Calculated properties

InN (space group P63mc), basal 90° Shockley partial, Burgers vector 1/3⟨1-100⟩, line along ⟨11-20⟩, glide plane (0001), core structure: glide set, with the double-period reconstruction, dipole array with cores 17 Å apart | HSE06 on r2SCAN geometries (remark: this method missed its lab check; the cell has little or no gap, so it may not be converged; bands overlap or are partly filled) | E_HOMO − E_VBM(bulk) over both dislocation cores, with bulk E_g = 0.68 eV: 1.22 eV | LUMO energy above the bulk valence-band edge, both cores considered, with a bulk bandgap of 0.68 eV: 1.33 eV
β-Ga2O3 (space group C2/m), H migration by the interstitial mechanism, path: the lowest for long-range travel along one line, charge +1 | DFT-r2SCAN (remark: not checked against measurements) | minimum eigenvalue of ΔP_ij = P_ij(saddle) − ⟨P_ij(ground state)⟩, averaged over orientations, P being the elastic dipole tensor (positive for expansion): -8.0 eV | second-largest eigenvalue of the migration dipole tensor P_sad − ⟨P_gs⟩, ground state averaged over its orientations, positive sign for dilation: -1.9 eV | maximum eigenvalue of the elastic dipole difference P_saddle − ⟨P_gs⟩, with ⟨ ⟩ the average over orientations (positive = expansive): 1.0 eV
the aqueous cleavage of the Ge-Ge bond of GeF3-GeH3 (a cluster model of germanium) by F⁻, 3 further explicit waters, etchant at 1 mol/L, associative path | LC-ωPBE-D3(BJ)/SMD//B3LYP-D4 (remark: this method missed its lab check) | G_rel of the reactant complex (RC) at 25 °C, with the infinitely separated reactants set to zero: 41.0 kJ mol⁻¹ | free-energy difference at 25 °C (first intermediate, an adduct, minus separated reactants): -3.5 kJ mol⁻¹ | Gibbs energy at 25 °C of the second transition state, where the germanium–oxygen bond forms, referenced to infinitely separated reactants: 15.1 kJ mol⁻¹ | G(INT2, adduct) − G(separated reactants) at 25 °C: 9.3 kJ mol⁻¹ | Gibbs energy of the third transition state relative to the separated reactants (Ge-Ge breaks and H transfer, 25 °C): 150.6 kJ/mol | ΔG(INT3) vs. separated reactants (bond broken, new group on the center, 25 °C): 142.0 kJ mol⁻¹
the gas-phase ion-pair formation e⁻ + FSO3H → SO2F⁺ + OH⁻ + e⁻, parent molecule: fluorosulfonic acid | r2SCAN-D4//ωB97X-D3(BJ) (remark: not checked against measurements) | thermochemical onset at 0 K: 12.75 eV
Al-Ir compound Al₃Ir (space group P6₃/mmc), point defect Al_Ir | r2SCAN + defect scattering theory (remark: not checked against measurements; the lattice has imaginary phonons in one or more functionals) | orientationally averaged specific residual resistivity (dilute limit): 57.4 μΩ cm per at.% | dilute-limit defect resistivity per at.% for current along a: 53.1 μΩ cm per at.% | c-axis residual resistivity per atomic percent in the dilute limit: 66.1 μΩ cm per at.%
gas-phase reaction SnCl3(NEtMe) → SnCl3 + NEtMe | ωB97M-V//PBE0-D3(BJ) (remark: not checked against measurements) | reaction enthalpy for bond cleavage at 298 K: 244.9 kJ mol⁻¹ | reaction Gibbs free energy at 298 K and 1 bar: 188 kJ mol⁻¹ | reaction Gibbs free energy at 500 K and 1 bar: 148 kJ mol⁻¹ | reaction Gibbs free energy at 700 K and 1 bar: 109 kJ mol⁻¹
O⁺ fragment ion production via e⁻ + ClO₃F → ClO₂F + O⁺ + 2e⁻ in the gas phase | ωB97M-V//ωB97X-D3(BJ) (remark: not checked against measurements) | thermochemical onset at 0 K: 15.91 eV
β-Si3N4(0001) with 6.0 NH2 and 6.0 NH per nm², etch step (*N)2SiF2 + H2(g) → (*N)SiHF2 + *NH (H2 breaking the Si-N back bond; once the site has reacted with 1 HF; the site also has a dative bond to *NH2), 1.50 nm² cell | ωB97M-V//r2SCAN+rVV10 (remark: r2SCAN+rVV10 missed its lab check on barriers) | activation barrier relative to the adsorbed state: 1.88 eV | transition state energy with respect to the separated reactants: 1.78 eV
PdO₂ → PdO + O (gas phase) | PBE0-D3(BJ)//ωB97X-D3(BJ) (remark: not checked against measurements; a ground state's spin is unsure) | bond dissociation energy (BDE) at 0 K: 2.62 eV
amorphous Al2O3 with 7.2 F per nm², band of the Al-F stretch of F bonded to Al (the lower in wavenumber of 2 such; 2 modes per cell), 1.1 nm² cell | r2SCAN+rVV10 (remark: such values missed their lab check in r2SCAN+rVV10; one small patch, and a learned potential made the glass) | harmonic freq. (intensity-weighted avg.): 854 cm^-1
methyl-terminated OSG (SiCOH) with Me/Si ≈ 0.67 (Si₂₇C₁₈O₄₅H₅₄ cell), reaction Si-O + HCl → Si-Cl + H-O of one molecule with one Si-O bond, single site chosen for a low-energy transition state: bond length 1.63 Å, Si under attack with 3 O and 1 C neighbors, departing O with 2 Si neighbors and a bond angle of 140° | rev-vdW-DF2 on r2SCAN+rVV10 geometries (remark: the same calculation in r2SCAN+rVV10 missed its lab check on reaction energies; the glass is a bond-switching model) | ΔE_rxn (vs. free molecule + empty glass, negative = favourable): -0.21 eV
B3-type GaN with cation-site occupancies of 8.33% Sr and 8.33% Ti, zero stress, one Ga₄₀Sr₄Ti₄N₄₈ special quasirandom structure (SQS) | r2SCAN+rVV10 (remark: not checked against measurements) | lattice constant a: 4.580 Å
InAs (space group F-43m), coherent twin boundary on (111), a rotation twin, with 2×10²⁰ free holes per cm³ | LDA on r2SCAN geometries (remark: not checked against measurements) | planar fault energy: 17.2 mJ/m²
bare NiSi(010), in the setting Pnma, whose b is the shortest axis, C atom (bonded to H and 2 C, and to Ni of the surface; one of 2 alike) of intact adsorbed benzene, coverage 0.89 per nm² | PBEsol ΔSCF on r2SCAN+rVV10 geometries (remark: not checked against measurements; the thin slab distorts; the surface is metastable, as it has a lower form) | core-level C 1s binding-energy shift (relative to C bonded to H and 2 C in gaseous C6H6, after adding the adsorbate-free surface's work function): -1.12 eV
Cl/Ge(111), reaction SiH4(g) + Cl* → SiH3* + HCl(g) (exchange with a surface group; the two bonds swap partners) at a surface Ge atom, 1.25 nm² surface cell | transition-state theory on RPBE//r2SCAN+rVV10 (remark: not checked against measurements) | lg(r/s⁻¹) per free surface site, gas → TS, 1 Torr, 300 °C: -25.6 | lg(r/s⁻¹) per free surface site, gas → TS, 1 Torr, 400 °C: -21.3 | lg(r/s⁻¹) per free surface site, gas → TS, 1 Torr, 500 °C: -18.2
SiO₂, PKA on the O sublattice, α-quartz prototype, PKA CN = 2 (Si), N = 180 atoms, T = 0 K, v_0 along [0.45 0.55 -1 -0.62], 48° to a PKA→neighbor bond, impact parameter b = 0.6 Å for O 4.5 Å downrange, E_PKA = 22.6 eV, single run | r2SCAN molecular dynamics | instantaneous KE of the primary recoil (t = 2.73 fs): 20.17 eV | instantaneous KE of the primary recoil (t = 4.1 fs): 17.95 eV | instantaneous KE of the primary recoil (t = 5.53 fs): 16.39 eV | instantaneous KE of the primary recoil (t = 8.62 fs): 14.15 eV | instantaneous KE of the primary recoil (t = 12.84 fs): 10.10 eV | instantaneous KE of the primary recoil (t = 18.86 fs): 6.66 eV
two-atom system of uncharged Ni and Br in free space, classical trajectories on the repulsive branch of the lowest potential curve found, at the stated c.m. energy | scalar-relativistic ωB97M-V (remark: not checked against measurements) | momentum-transfer cross section at 100 eV: 3.64 Å² | momentum-transfer cross section at 300 eV: 2.33 Å² | momentum-transfer cross section at 1000 eV: 1.30 Å² | momentum-transfer cross section at 3000 eV: 0.662 Å²
SiC (space group F-43m), anti-phase boundary on the (110) plane, offset in-plane from the ideal structure, free-electron density n_e = 2×10²⁰/cm³ | LDA on r2SCAN geometries (remark: not checked against measurements) | planar fault energy: 2076 mJ/m²
NaCl-type InTe, r2SCAN-optimized geometry | DFT-PBEsol (remark: without dispersion, so weakly bound layers or chains may lie too far apart) | ρ₀λ product (constant mean free path approximation): 11.9 ×10⁻¹⁶ Ω m²
reaction 1/3 [CuI]3(g) → Cu(s) + 1/2 I2(g) | rev-vdW-DF2 (remark: this method missed its lab check, putting depositions too far uphill) | ZPE-uncorrected reaction energy (electronic energies only): 0.11 eV | free energy change of the reaction at 200 °C, 1 bar of each gas: 0.09 eV | free energy change of the reaction at 300 °C, 1 bar of each gas: 0.09 eV | free energy change of the reaction at 400 °C, 1 bar of each gas: 0.09 eV
interstitial H2O (molecular or as 2 OH) in a-In-Ga-Zn-O with In:Ga:Zn = 5:1:6, at a site beside a void where it rests at charge 0 as two hydroxyls, with O bonded to Zn at 2.06 Å, In at 2.23 Å, In at 2.42 Å, and O bonded to Zn at 1.93 Å, Zn at 1.98 Å, Zn at 2.13 Å | HISS (remark: a learned potential made the glass; not checked against measurements, and a related check on crystals missed; one site in one model) | energy difference ΔE (two hydroxyls minus intact molecule): -1.19 eV
polar Pca2₁ ZrO₂ containing Al on 6.25% of cation sites together with compensating O-site vacancies on 1.56% of O sites, Zr₃₀Al₂O₆₃ SQS supercell, one configuration, matched to the polar phase's (001) plane at -3% biaxial strain, own lowest-energy orientation | DFT-PBEsol (remark: not checked against measurements) | energy relative to the polar orthorhombic Pca2_1 film: -52.4 meV per formula unit
oxygen vacancy with incorporated nitrogen near the interface of amorphous SiO₂ on amorphous InGaZnO₄, model 2, in the amorphous InGaZnO₄, 6.6 Å away from interface 1 | DFT-HSE06 (remark: one site in one model) | total spin magnetic moment (q = +3): 2 μB | distance from the N atom to its nearest bonded neighbor, O, in the +3 charge state: 1.221 Å | intrinsic atomic orbital (IAO) partial charge of N in charge state +3: -0.15 e | largest local magnetic moment by Hirshfeld analysis, on N, charge state +3: 0.87 μB
gas-phase reaction SiCl2(SMe2) → SiCl2 + Me2S | PBE0-D3(BJ) | r(Si-S), leaving ligand, reactant geometry: 2.447 Å | total WMBO to the leaving ligand: 0.59 | reciprocal of the compliance constant of the bond that breaks: 55 N/m | QTAIM charge of the leaving ligand in the reactant: 0.12 e | electronic bond dissociation energy without fragment relaxation: 100 kJ mol⁻¹